Simulation summary

* Zr3TaWC5 (Cm, #8), neutral Zr monovacancy (site 2 of 3), 30 atoms per supercell, pure elements as reference: r²SCAN defect formation energy 8.8 eV
* BaCa3Pd8 (P3m1), neutral Pd vacancy (site 1 of 4), 36-atom cell, from the pure elements: r2SCAN+SOC defect formation energy 1.5 eV
* ZrNb2MoS8 (Imm2, #44), neutral interstitial H atom, 24 atoms per supercell, pure elements as reference: optB88-vdW (remark: doubtful: it includes the strain energy of another functional's geometry) defect formation energy -0.5 eV
* In4Ga2P3As3 (P-4m2), neutral In-on-As antisite (next to 4 Ga), 24-atom cell, from the pure elements: r²SCAN (remark: doubtful) defect formation energy 2.4 eV